{"compound": "Sr5Pb3F", "space_group": "Fmmm", "system": "As substituting for Pb (9-fold site), 1 in 12", "method": "HSE12s", "DOS within ~0.4 eV of EF [states/eV per atom]": 0.448}
{"compound": "Mo2Si", "space_group": "#140", "system": "neutral Si vacancy, 24-atom cell", "method": "DFT-r2SCAN", "DOS within ~0.4 eV of EF [states/eV per atom]": 0.704}
{"compound": "ZrNiSi", "space_group": "#62", "system": "neutral Zr-on-Ni antisite, 24-atom cell", "method": "MS-B86bl", "DOS within ~0.4 eV of EF [states/eV per atom]": 0.548}
{"compound": "Au", "system": "substitutional Nb atom, 1 in 27", "method": "DFT-PBEsol", "DOS within ~0.4 eV of EF [states/eV per atom]": 0.487}
{"compound": "Zr4Ru3PtGe4", "space_group": "Pm", "method": "DFT-r2SCAN", "DOS within ~0.4 eV of EF [states/eV per atom]": 0.483, "alloy formation enthalpy from the Pnma parent compounds ZrRuGe and ZrPtGe [meV/atom]": -2.400}
{"compound": "Ba2MgAg7", "space_group": "P-4m2", "method": "DFT-PBEsol", "DOS within ~0.4 eV of EF [states/eV per atom]": 0.396}
{"compound": "Y3Bi2S", "space_group": "#164", "method": "r²SCAN+SOC", "DOS within ~0.4 eV of EF [states/eV per atom]": 0.321}
{"compound": "In4SeS", "space_group": "#12", "method": "DFT-PBEsol", "DOS within ~0.4 eV of EF [states/eV per atom]": 0.293}
{"compound": "Ta5NbW6", "space_group": "#71", "method": "DFT-PBEsol", "DOS within ~0.4 eV of EF [states/eV per atom]": 0.724, "Voigt–Reuss–Hill shear modulus [GPa]": 78.96, "Young's modulus E in the Hill approximation [GPa]": 215.1, "ν_VRH": 0.362, "polycrystalline longitudinal sound velocity [km s⁻¹]": 4.557, "polycrystalline transverse sound velocity [km s⁻¹]": 2.117}
{"compound": "YNi3Si3", "space_group": "I4/mmm", "system": "neutral Si vacancy (4-fold site), 28-atom cell", "method": "DFT-HSE06", "DOS within ~0.4 eV of EF [states/eV per atom]": 0.353}
{"compound": "TiAl3", "space_group": "#139", "method": "HSE12s", "DOS within ~0.4 eV of EF [states/eV per atom]": 0.298}
{"compound": "Sc2Se", "space_group": "#164", "system": "Te dopant on a Se site, 1 in 9", "method": "WC", "DOS within ~0.4 eV of EF [states/eV per atom]": 1.168}
{"compound": "Ni3C", "space_group": "#182", "method": "DFT (LDA)", "DOS within ~0.4 eV of EF [states/eV per atom]": 0.699}
{"compound": "Cu4BiP10", "space_group": "#160", "method": "DFT-r2SCAN", "DOS within ~0.4 eV of EF [states/eV per atom]": 0.150}
{"compound": "HfRh6Al5", "space_group": "#12", "system": "neutral Al vacancy (site 2 of 3), 36-atom cell", "method": "DFT-HSE06", "DOS within ~0.4 eV of EF [states/eV per atom]": 0.204}
{"compound": "Sc2TiB6", "space_group": "#162", "system": "Zr dopant on a Sc site, 1 in 12", "method": "DFT-HSE06", "DOS within ~0.4 eV of EF [states/eV per atom]": 0.208}
{"compound": "Y5Sb3", "space_group": "#193", "method": "SOGGA11", "DOS within ~0.4 eV of EF [states/eV per atom]": 0.799}
{"compound": "Mo2AlC", "space_group": "#160", "system": "B dopant on a C site, 25% B", "method": "optB88-vdW", "DOS within ~0.4 eV of EF [states/eV per atom]": 0.561}
{"compound": "ZrFe5Ga7", "space_group": "C2", "method": "HISS", "DOS within ~0.4 eV of EF [states/eV per atom]": 0.258, "electron spin polarization in an energy window around EF [%]": -17.58, "maximum spin magnetic moment on a single atom [Bohr magnetons]": 3.058}
{"compound": "Fe3Ni20B6", "space_group": "#225", "system": "neutral interstitial O, 29-atom cell", "method": "DFT-PBEsol", "DOS within ~0.4 eV of EF [states/eV per atom]": 0.842, "electron spin polarization in an energy window around EF [%]": -13.57, "total spin magnetic moment of the cell [Bohr magnetons]": 11.3, "maximum spin magnetic moment on a single atom [Bohr magnetons]": 2.882}
{"compound": "Mg2WRh3", "space_group": "#123", "system": "neutral Mg vacancy, 24-atom cell", "method": "DFT-PBEsol", "DOS within ~0.4 eV of EF [states/eV per atom]": 0.725}
{"compound": "ThSi2-type YSi2", "space_group": "#141", "system": "Sb dopant on a Si site, 1 in 36", "method": "DFT-r2SCAN", "DOS within ~0.4 eV of EF [states/eV per atom]": 0.388}
{"compound": "Ir5Co", "space_group": "#10", "method": "TPSS", "DOS within ~0.4 eV of EF [states/eV per atom]": 1.177}
{"compound": "Ta3Ir2PdGaAl2", "space_group": "Amm2", "method": "DFT (LDA)", "DOS within ~0.4 eV of EF [states/eV per atom]": 0.510}
{"compound": "FeAl6", "space_group": "#63", "system": "Ge dopant on an Al site (site 2 of 3), 1 in 24", "method": "DFT-PBEsol", "DOS within ~0.4 eV of EF [states/eV per atom]": 0.351}
{"compound": "Mn3Fe3Sn2", "space_group": "#6", "method": "DFT-PBEsol", "DOS within ~0.4 eV of EF [states/eV per atom]": 0.882, "electron spin polarization in an energy window around EF [%]": 15.68, "maximum spin magnetic moment on a single atom [Bohr magnetons]": 2.015, "alloy formation enthalpy from the P63/mmc parent compounds Mn3Sn and Fe3Sn [meV/atom]": -7.726}
{"compound": "IrGe2", "space_group": "#225", "system": "neutral Ir vacancy, 24-atom cell", "method": "DFT (LDA)", "DOS within ~0.4 eV of EF [states/eV per atom]": 0.467}
{"compound": "Ca2Zn3Ga4Al", "space_group": "#115", "system": "neutral native Zn interstitial, 30-atom cell", "method": "HSEsol", "DOS within ~0.4 eV of EF [states/eV per atom]": 0.193}
{"compound": "D019 WCo3", "space_group": "P63/mmc", "system": "Mg substituting for W, 1 in 6", "method": "DFT-PBEsol", "DOS within ~0.4 eV of EF [states/eV per atom]": 1.039, "total spin magnetic moment of the cell [Bohr magnetons]": 0.000, "maximum spin magnetic moment on a single atom [Bohr magnetons]": 0.000}
{"compound": "Ca5Sn2Sb", "space_group": "Fmmm", "system": "In substituting for Sn, 1 in 8", "method": "r²SCAN+SOC", "DOS within ~0.4 eV of EF [states/eV per atom]": 0.358}
{"compound": "Y4RuIr", "space_group": "#15", "system": "Au dopant on an Ir site, 1 in 4", "method": "optB88-vdW", "DOS within ~0.4 eV of EF [states/eV per atom]": 0.913}
{"compound": "MgLaNi2As2", "space_group": "#12", "method": "DFT-HSE06", "DOS within ~0.4 eV of EF [states/eV per atom]": 0.335}